{"formula": "VFeBO₄", "sg": "Pnma, orthorhombic", "xc": "PBE+U", "largest atomic spin magnetic moment [Bohr magnetons]": 3.740}
{"formula": "Sn₂Au₄Eu", "sg": "I4/mcm, tetragonal", "xc": "PBE+U", "largest atomic spin magnetic moment [Bohr magnetons]": 6.750}
{"formula": "MnHfSr₂O₆", "sg": "I4/m, tetragonal", "xc": "r²SCAN", "largest atomic spin magnetic moment [Bohr magnetons]": 2.771}
{"formula": "PbV₄O₈", "sg": "C2/m, monoclinic", "xc": "r²SCAN", "largest atomic spin magnetic moment [Bohr magnetons]": 1.740}
{"formula": "FeCaSi₂O₆", "sg": "C2/c, monoclinic", "xc": "r²SCAN", "largest atomic spin magnetic moment [Bohr magnetons]": 3.670}
{"formula": "LaBiFe2O6", "sg": "R3", "case": "+2% biaxial strain in the (0001) plane", "xc": "LDA", "largest atomic spin magnetic moment [Bohr magnetons]": 3.880}
{"formula": "wolframite-type WMnO₄", "case": "spins alternating (001) planes", "lab value": "WMnO4 (P2/c): ordered moment 4.42 μB (for Mn)", "xc": "GGA-PBEsol", "largest atomic spin magnetic moment [Bohr magnetons]": 4.235, "energy relative to the FM-initialized state [meV per Mn atom]": -56.56}
{"formula": "FeTlF₄", "sg": "C2/c, monoclinic", "xc": "PBE+U", "largest atomic spin magnetic moment [Bohr magnetons]": 4.410}
{"formula": "K3NiF5", "sg": "P4/mbm", "xc": "PBE+U", "largest atomic spin magnetic moment [Bohr magnetons]": 1.780}
{"formula": "MnBr₂", "sg": "C2/m, monoclinic", "lab value": "MnBr2 (CdI2 type, P-3m1): ordered moment 5 μB (for Mn)", "xc": "r2SCAN+rVV10", "largest atomic spin magnetic moment [Bohr magnetons]": 4.499}
{"formula": "TiFe₂PbO₆", "sg": "R3, rhombohedral", "case": "+0.5% biaxial strain in the (0001) plane", "xc": "PBE+U", "largest atomic spin magnetic moment [Bohr magnetons]": 4.114}
{"formula": "CrCuCaF₆", "sg": "P-31c, trigonal", "xc": "PBE+U", "largest atomic spin magnetic moment [Bohr magnetons]": 2.950}
{"formula": "VBiBa₂O₆", "sg": "P4/mmm, tetragonal", "xc": "HSE", "largest atomic spin magnetic moment [Bohr magnetons]": 0.782}
{"formula": "Sb₂RuFeO₆", "sg": "C2/m, monoclinic", "case": "at 5 GPa", "xc": "GGA-PBEsol", "remark": "doubtful", "largest atomic spin magnetic moment [Bohr magnetons]": 3.014}
{"formula": "MnCs₂Te₂", "sg": "Ibam, orthorhombic", "xc": "GGA-PBEsol", "largest atomic spin magnetic moment [Bohr magnetons]": 4.178}
{"formula": "NiAg₂NaF₆", "sg": "P1, triclinic", "xc": "r²SCAN", "largest atomic spin magnetic moment [Bohr magnetons]": 1.810}